First-principles data

Ba₂HfZrTe₆ (No. 164) was studied in DFT (PBE), where its density of states within about 0.2 eV of the Fermi level equals 0.362 states/eV per atom.
Within DFT-LDA, Co₄HfAl₃ (No. 229) is found to have a calculated band gap of 0.00 eV.
Within PBE+D3(BJ), TiVCl₆ (No. 162) ([0001] axis strained by +1.6%, remaining dimensions unchanged) (remark: doubtful) is found to have an energy relative to the unstrained cell of 1.269 meV/atom.
Within GLLB-SC, a sheet of ZrSnS₄ (uniaxial strain of +3% in the sheet plane, transverse to the shortest primitive vector) is found to have a calculated band gap of 1.04 eV.
Within MACE-MPA-0 (machine-learned potential), Cu6S5Se (P3m1) is found to have a bulk modulus of 71 GPa.
Within DFT (PBE), Mg₂Cd₂SiGeO₈ (No. 44) is found to have a mean electron effective mass of 0.28 electron masses.
Within DFT (PBE), HfTi₃CN₃ (No. 38) (constrained to the HfZr₃CN₃ lattice) is found to have a density of states within about 0.2 eV of the Fermi level of 0.444 states/eV per atom.
Within PET-MAD-S 1.6 (machine-learned potential), NbMoN₂ (No. 166) (remark: doubtful: it relaxed to a cell whose proportions differ from the given one's by over 8%) is found to have a volume of 10.4 Å³ per atom.